Calculated properties

compound & symmetry & system & method & remark & mean electron mass [m_e] \\
\hline
ordered W$_{0.5}$Mo$_{0.5}$O$_3$ & P4/n, tetragonal & -2.25% uniaxial strain along [100] & DFT-PBE & doubtful: the result may have an error that comes from the set-up or the analysis & 0.27 \\
Ba3 Hf2 O9 Zr1 & P4/mmm, tetragonal & - & WC & - & 0.49 \\
Al1 B2 Ga3 N6 & Amm2, orthorhombic & - & vdW-DF-cx & - & 0.33 \\
ordered MoTe$_{1.75}$S$_{0.25}$ & Cm, monoclinic & - & GLLB-SC & - & 0.67 \\
ordered Ge$_{1.5}$Si$_{1.5}$N$_4$ & Cc, monoclinic & +1% biaxial strain in the (001) plane & DFT-PBEsol & - & 0.37 \\
B1 In3 P4 & P-43m, cubic & - & DFT-PBEsol & - & 0.27 \\
Ag1 Cr1 S2 & R-3m, rhombohedral & on the lattice of AuCrS2 & DFT-PBE & - & 0.59 \\
Cd1 Mg2 O4 Zn1 & Pm, monoclinic & +3.38% shear strain between [010] and [001] & PBEsol+D3 & - & 0.24 \\